When a pair of neutral Hf and Pt atoms in vacuum (lowest-energy electronic solution found) is calculated with scalar-relativistic r2SCAN, the ΔE from the lowest to the next-lowest electronic configuration found at R = 0.45 Å is 0.38 eV, the ΔE from the lowest to the next-lowest electronic configuration found at R = 0.5 Å is 0.75 eV, the ΔE from the lowest to the next-lowest electronic configuration found at R = 0.6 Å is 0.05 eV, the ΔE from the lowest to the next-lowest electronic configuration found at R = 0.7 Å is 0.08 eV, the ΔE from the lowest to the next-lowest electronic configuration found at R = 0.8 Å is 0.34 eV and the ΔE from the lowest to the next-lowest electronic configuration found at R = 0.9 Å is 0.72 eV. We ran scalar-relativistic r2SCAN on a pair of neutral Fe and Pb atoms in vacuum (lowest-energy electronic solution found) and found that its ΔE from the lowest to the next-lowest electronic configuration found at R = 1 Å is 0.48 eV, its ΔE from the lowest to the next-lowest electronic configuration found at R = 1.1 Å is 0.56 eV, its ΔE from the lowest to the next-lowest electronic configuration found at R = 1.2 Å is 0.04 eV, its ΔE from the lowest to the next-lowest electronic configuration found at R = 1.3 Å is 0.27 eV, its ΔE from the lowest to the next-lowest electronic configuration found at R = 1.4 Å is 0.10 eV and its ΔE from the lowest to the next-lowest electronic configuration found at R = 1.5 Å is 0.35 eV. When a pair of neutral Zr and Te atoms in vacuum (lowest-energy electronic solution found) is calculated with scalar-relativistic r2SCAN, the ΔE from the lowest to the next-lowest electronic configuration found at R = 2.4 Å is 0.11 eV. We ran scalar-relativistic r2SCAN on an isolated pair of neutral Li and Ba atoms (lowest electronic state found) and found that its ΔE from the lowest to the next-lowest electronic configuration found at R = 0.1 Å is 0.01 eV, its ΔE from the lowest to the next-lowest electronic configuration found at R = 0.4 Å is 0.51 eV, its ΔE from the lowest to the next-lowest electronic configuration found at R = 0.45 Å is 0.27 eV, its ΔE from the lowest to the next-lowest electronic configuration found at R = 0.5 Å is 0.07 eV, its ΔE from the lowest to the next-lowest electronic configuration found at R = 0.6 Å is 0.49 eV and its ΔE from the lowest to the next-lowest electronic configuration found at R = 1.2 Å is 0.98 eV. When a pair of neutral C and Ti atoms in vacuum (lowest-energy electronic solution found) is calculated with scalar-relativistic r2SCAN, the ΔE from the lowest to the next-lowest electronic configuration found at R = 1.2 Å is 0.80 eV, the ΔE from the lowest to the next-lowest electronic configuration found at R = 1.3 Å is 0.64 eV and the ΔE from the lowest to the next-lowest electronic configuration found at R = 1.4 Å is 0.38 eV. When a pair of neutral Sc and Y atoms in vacuum (lowest-energy electronic solution found) is calculated with scalar-relativistic r2SCAN, the ΔE from the lowest to the next-lowest electronic configuration found at R = 0.6 Å is 0.21 eV, the ΔE from the lowest to the next-lowest electronic configuration found at R = 0.7 Å is 0.67 eV, the ΔE from the lowest to the next-lowest electronic configuration found at R = 0.8 Å is 0.01 eV, the ΔE from the lowest to the next-lowest electronic configuration found at R = 0.9 Å is 0.94 eV, the ΔE from the lowest to the next-lowest electronic configuration found at R = 1 Å is 0.67 eV and the ΔE from the lowest to the next-lowest electronic configuration found at R = 1.1 Å is 0.80 eV. We ran scalar-relativistic r2SCAN on an isolated pair of neutral I and W atoms (lowest electronic state found) and found that its ΔE from the lowest to the next-lowest electronic configuration found at R = 1.2 Å is 0.90 eV, its ΔE from the lowest to the next-lowest electronic configuration found at R = 1.3 Å is 0.42 eV, its ΔE from the lowest to the next-lowest electronic configuration found at R = 1.4 Å is 0.19 eV, its ΔE from the lowest to the next-lowest electronic configuration found at R = 1.5 Å is 0.31 eV, its ΔE from the lowest to the next-lowest electronic configuration found at R = 1.6 Å is 0.08 eV and its ΔE from the lowest to the next-lowest electronic configuration found at R = 1.8 Å is 0.04 eV. We ran scalar-relativistic r2SCAN on a pair of neutral Cr and Br atoms in vacuum (lowest-energy electronic solution found) and found that its ΔE from the lowest to the next-lowest electronic configuration found at R = 0.25 Å is 0.53 eV, its ΔE from the lowest to the next-lowest electronic configuration found at R = 0.3 Å is 0.94 eV, its ΔE from the lowest to the next-lowest electronic configuration found at R = 0.35 Å is 0.42 eV, its ΔE from the lowest to the next-lowest electronic configuration found at R = 0.4 Å is 0.40 eV, its ΔE from the lowest to the next-lowest electronic configuration found at R = 0.45 Å is 0.03 eV and its ΔE from the lowest to the next-lowest electronic configuration found at R = 0.5 Å is 0.33 eV. We ran scalar-relativistic r2SCAN on an isolated pair of neutral Ag and Lu atoms (lowest electronic state found) and found that its ΔE from the lowest to the next-lowest electronic configuration found at R = 0.9 Å is 0.87 eV, its ΔE from the lowest to the next-lowest electronic configuration found at R = 1 Å is 0.95 eV, its ΔE from the lowest to the next-lowest electronic configuration found at R = 1.1 Å is 0.73 eV, its ΔE from the lowest to the next-lowest electronic configuration found at R = 1.2 Å is 0.48 eV, its ΔE from the lowest to the next-lowest electronic configuration found at R = 1.3 Å is 0.22 eV and its ΔE from the lowest to the next-lowest electronic configuration found at R = 1.4 Å is 0.03 eV. When a pair of neutral N and Ge atoms in vacuum (lowest-energy electronic solution found) is calculated with scalar-relativistic r2SCAN, the ΔE from the lowest to the next-lowest electronic configuration found at R = 0.6 Å is 0.12 eV, the ΔE from the lowest to the next-lowest electronic configuration found at R = 0.7 Å is 0.08 eV, the ΔE from the lowest to the next-lowest electronic configuration found at R = 0.8 Å is 0.80 eV and the ΔE from the lowest to the next-lowest electronic configuration found at R = 1.5 Å is 0.84 eV. We ran scalar-relativistic r2SCAN on a pair of neutral Kr and Mo atoms in vacuum (lowest-energy electronic solution found) and found that its ΔE from the lowest to the next-lowest electronic configuration found at R = 1.1 Å is 0.29 eV, its ΔE from the lowest to the next-lowest electronic configuration found at R = 1.2 Å is 0.47 eV, its ΔE from the lowest to the next-lowest electronic configuration found at R = 1.3 Å is 0.03 eV, its ΔE from the lowest to the next-lowest electronic configuration found at R = 1.4 Å is 0.35 eV, its ΔE from the lowest to the next-lowest electronic configuration found at R = 1.5 Å is 0.82 eV and its ΔE from the lowest to the next-lowest electronic configuration found at R = 1.8 Å is 0.82 eV. We ran scalar-relativistic r2SCAN on a pair of neutral S and Kr atoms in vacuum (lowest-energy electronic solution found) and found that its ΔE from the lowest to the next-lowest electronic configuration found at R = 3 Å is 0.33 eV and its ΔE from the lowest to the next-lowest electronic configuration found at R = 3.25 Å is 0.16 eV. We ran scalar-relativistic r2SCAN on a pair of neutral Si and K atoms in vacuum (lowest-energy electronic solution found) and found that its ΔE from the lowest to the next-lowest electronic configuration found at R = 0.15 Å is 0.42 eV, its ΔE from the lowest to the next-lowest electronic configuration found at R = 0.2 Å is 0.54 eV, its ΔE from the lowest to the next-lowest electronic configuration found at R = 0.25 Å is 0.44 eV, its ΔE from the lowest to the next-lowest electronic configuration found at R = 0.3 Å is 0.31 eV, its ΔE from the lowest to the next-lowest electronic configuration found at R = 0.4 Å is 0.17 eV and its ΔE from the lowest to the next-lowest electronic configuration found at R = 0.7 Å is 0.61 eV. We ran scalar-relativistic r2SCAN on a pair of neutral H and Hf atoms in vacuum (lowest-energy electronic solution found) and found that its ΔE from the lowest to the next-lowest electronic configuration found at R = 0.8 Å is 0.32 eV, its ΔE from the lowest to the next-lowest electronic configuration found at R = 0.9 Å is 0.30 eV, its ΔE from the lowest to the next-lowest electronic configuration found at R = 1 Å is 0.25 eV, its ΔE from the lowest to the next-lowest electronic configuration found at R = 1.1 Å is 0.19 eV, its ΔE from the lowest to the next-lowest electronic configuration found at R = 1.2 Å is 0.14 eV and its ΔE from the lowest to the next-lowest electronic configuration found at R = 1.3 Å is 0.10 eV. We ran scalar-relativistic r2SCAN on an isolated pair of neutral Ru and La atoms (lowest electronic state found) and found that its ΔE from the lowest to the next-lowest electronic configuration found at R = 0.5 Å is 0.62 eV, its ΔE from the lowest to the next-lowest electronic configuration found at R = 0.6 Å is 0.25 eV, its ΔE from the lowest to the next-lowest electronic configuration found at R = 0.7 Å is 0.08 eV, its ΔE from the lowest to the next-lowest electronic configuration found at R = 0.8 Å is 0.01 eV, its ΔE from the lowest to the next-lowest electronic configuration found at R = 0.9 Å is 0.92 eV and its ΔE from the lowest to the next-lowest electronic configuration found at R = 2 Å is 0.93 eV. When a pair of neutral Co and W atoms in vacuum (lowest-energy electronic solution found) is calculated with scalar-relativistic r2SCAN, the ΔE from the lowest to the next-lowest electronic configuration found at R = 0.4 Å is 0.01 eV, the ΔE from the lowest to the next-lowest electronic configuration found at R = 0.45 Å is 0.08 eV, the ΔE from the lowest to the next-lowest electronic configuration found at R = 0.5 Å is 0.43 eV, the ΔE from the lowest to the next-lowest electronic configuration found at R = 0.6 Å is 0.86 eV, the ΔE from the lowest to the next-lowest electronic configuration found at R = 0.7 Å is 0.01 eV and the ΔE from the lowest to the next-lowest electronic configuration found at R = 0.8 Å is 0.35 eV.